Calculated properties

| formula | theory | result |
|---|---|---|
| Ta in place of one Si atom 4.5 Å below the Mo/Si-terminated tetragonal MoSi2(110) surface | rev-vdW-DF2 | Ta height above the topmost atoms of the clean surface -4.45 Å; Ta displacement from the ideal lattice site 0.10 Å; shortest d(Ta–Mo) 2.63 Å; shortest d(Ta–Si) 2.65 Å; net Bader charge of Ta 0.88 e; maximum relaxation distance of any host atom 0.13 Å |
| Ru(10-11) slab with a single Ta-for-Ru substitution at 0.3 Å depth | rev-vdW-DF2 | Ta height above the topmost atoms of the clean surface -0.16 Å; Ta displacement from the ideal lattice site 0.17 Å; shortest d(Ta–Ru) 2.61 Å; net Bader charge of Ta 1.09 e; maximum relaxation distance of any host atom 0.05 Å |